Calculated properties

r2SCAN+rVV10 predicts that ordered K0.5Na0.5PbBr3 (#146) (+0.8% uniaxial strain along [1-100]) has an energy relative to the unstrained cell of 0.079 meV/atom and a uniaxial stress, positive in tension of 0.092 GPa.